Calculated properties

- surface reaction O2(ad) → 2 O(ad) on Rh(211) with coadsorbed CH2CHCH2 (2.8 nm⁻²), 1.07 nm² cell: rev-vdW-DF2 O–O separation in the transition state of the bond undergoing scission 1.71 Å, magnitude of the imaginary frequency at the transition state in the rigid-slab approximation 384 cm^-1, net Bader charge of the adsorbate at the transition state -0.92 e, zero-point energy correction to the forward activation energy -0.04 eV
- surface reaction O2(ad) → 2 O(ad) on Ru(0001) with coadsorbed PF3 (2.9 nm⁻²), 1.02 nm² cell: rev-vdW-DF2 (remark: the saddle is mainly another motion than the bond's breaking) O–O separation in the transition state of the bond undergoing scission 1.43 Å, magnitude of the imaginary frequency at the transition state in the rigid-slab approximation 50 cm^-1, net Bader charge of the adsorbate at the transition state -0.79 e, zero-point energy correction to the forward activation energy 0.01 eV